Task: estimate the BEEF-vdW result for V3Zn6Al2Ga in C2/m.
Answer: density of states within about 0.4 eV of the Fermi level 0.427 states/eV per atom

Task: estimate the HSE06+D3(BJ) result for Sn3TiS6Te2 in P3m1.
Answer: density of states within about 0.4 eV of the Fermi level 0.146 states/eV per atom, shear modulus (Hill average) 24.25 GPa, Young's modulus (Hill average) 60.99 GPa, elastic constant C11 117.4 GPa, elastic constant C12 40.51 GPa and elastic constant C13 16.47 GPa

Q: What does LDA give for W2RhCuAl8 in P312?
A: The density of states within about 0.4 eV of the Fermi level is 0.502 states/eV per atom.

Q: What does LDA give for CaNi4O8 in R-3m (+0.5% biaxial strain in the (0001) plane)?
A: The density of states within about 0.4 eV of the Fermi level is 0.549 states/eV per atom, the spin polarisation near the Fermi level is 22.49 % and the largest spin moment on one atom is 1.338 μB.

Q: What does OFR2 give for Ir6Zn3ZrAl2 intermetallic in Immm (+0.75% (100) biaxial strain)?
A: The density of states within about 0.4 eV of the Fermi level is 0.242 states/eV per atom.

Task: estimate the LDA result for W3Ti2S4Se6 in P3m1.
Answer: density of states within about 0.4 eV of the Fermi level 0.457 states/eV per atom

Task: estimate the HSE06 result for TaMoB2 (tantalum molybdenum boride) in C2.
Answer: density of states within about 0.4 eV of the Fermi level 0.290 states/eV per atom

Q: What does HSE06 give for HfTiN (hafnium titanium nitride) in Cmmm?
A: The density of states within about 0.4 eV of the Fermi level is 0.341 states/eV per atom, the highest zone-centre vibration of the computed cell is 609.0 cm⁻¹ and the energy of mixing from Ti2N and Hf2N in the P42/mnm structure is 17.52 meV/atom.

Task: estimate the HSE06 result for Mo2SnPb3 intermetallic in Fmm2.
Answer: density of states within about 0.4 eV of the Fermi level 0.331 states/eV per atom, shear modulus (Hill average) 80.87 GPa, Young's modulus (Hill average) 197.1 GPa, highest zone-centre vibration of the computed cell 207.9 cm⁻¹, energy of mixing from MoSn2 and MoPb2 in the I4/mcm structure 9.618 meV/atom and Poisson's ratio (Hill average) 0.219

Q: What does r2SCAN+D3(BJ) give for ordered WTiS3.5Se0.5 in P3m1 (-1.5% (0001) biaxial strain)?
A: The density of states within about 0.4 eV of the Fermi level is 0.235 states/eV per atom, the energy relative to the unstrained cell is 6.964 meV/atom and the mean in-plane stress, positive in tension is -4.061 GPa.

Task: estimate the LDA result for ordered In0.5Ga0.5S in I4/mcm.
Answer: density of states within about 0.4 eV of the Fermi level 0.127 states/eV per atom

Q: What does rev-vdW-DF2 give for ScCo2In intermetallic in Cmmm?
A: The density of states within about 0.4 eV of the Fermi level is 0.521 states/eV per atom.

Task: estimate the PBEsol result for Ag2NiSnS4 (silver nickel tin sulfide) in Fmm2.
Answer: density of states within about 0.4 eV of the Fermi level 0.625 states/eV per atom, highest zone-centre vibration of the computed cell 317.4 cm⁻¹ and largest spin moment on one atom 0.394 μB

Task: estimate the r2SCAN+SOC result for MoGaSb (molybdenum gallium antimonide) in I4mm.
Answer: density of states within about 0.4 eV of the Fermi level 0.194 states/eV per atom

Q: What does r2SCAN give for Ca2MnNi2 intermetallic in C2/m?
A: The density of states within about 0.4 eV of the Fermi level is 0.541 states/eV per atom, the shear modulus (Hill average) is 31.94 GPa, the Young's modulus (Hill average) is 81.69 GPa, the largest spin moment on one atom is 3.982 μB, the Poisson's ratio (Hill average) is 0.279 and the longitudinal speed of sound in a polycrystal is 4.926 km/s.

Q: What does PBEsol give for Cr4IrRh3 intermetallic in I4/mmm?
A: The density of states within about 0.4 eV of the Fermi level is 1.074 states/eV per atom, the shear modulus (Hill average) is 174.4 GPa, the Young's modulus (Hill average) is 438.9 GPa, the highest zone-centre vibration of the computed cell is 262.5 cm⁻¹, the Poisson's ratio (Hill average) is 0.259 and the longitudinal speed of sound in a polycrystal is 6.746 km/s.

Q: What does r2SCAN+D4 give for In4BiN3 (indium bismuth nitride) in P-43m?
A: The density of states within about 0.4 eV of the Fermi level is 0.414 states/eV per atom.

Task: estimate the rev-vdW-DF2 result for ordered LaW2Si0.5Ge1.5C in I4mm (uniaxially strained by -0.8% along [110]).
Answer: density of states within about 0.4 eV of the Fermi level 0.453 states/eV per atom

Q: What does OFR2 give for hexagonal MoP?
A: The density of states within about 0.4 eV of the Fermi level is 0.410 states/eV per atom.

Task: estimate the PBEsol result for Cr5Mn intermetallic in Cmmm (remark: doubtful: two programs disagree under PBEsol).
Answer: density of states within about 0.4 eV of the Fermi level 1.013 states/eV per atom and largest spin moment on one atom 0.517 μB

Task: estimate the r2SCAN+SOC result for Ta2NbN3 in P63/mmc.
Answer: density of states within about 0.4 eV of the Fermi level 0.250 states/eV per atom

Task: estimate the r2SCAN result for Sr2NiZnN in P4/mmm.
Answer: density of states within about 0.4 eV of the Fermi level 0.691 states/eV per atom

Task: estimate the LDA result for MgHfIr2 intermetallic in Immm.
Answer: density of states within about 0.4 eV of the Fermi level 0.243 states/eV per atom

Task: estimate the LDA result for Ti4CuAgAl6 in C2/m.
Answer: density of states within about 0.4 eV of the Fermi level 0.547 states/eV per atom